| Crystal | Case | Method | Remark | Result |
|---|---|---|---|---|
| nitrided 4H-SiC/SiO$_2$ stack with (0001) and (000-1) interfaces | O atom (bonded to 2 Si at 1.60 to 1.69 Å with an angle of 115°; 2.3 Å from the defect's centre; 2.8 Å into the amorphous SiO2 from the interface at the Si face (0001) of 4H-SiC) at interstitial H (charge -1; 3.1 Å into the amorphous SiO2 from the interface at the Si face (0001) of 4H-SiC) in a stack | HSE06 hybrid DFT | one small model of the interface | net charge on O from ground-state IAO population analysis -0.94 e |
| cubic dysprosium(III) oxide | platinum on the dysprosium site, Wyckoff 24d, CN = 6 (O), d_avg = 2.28 Å | r2SCAN with HSE06 band edges | - | lowest stable charge state -3 e |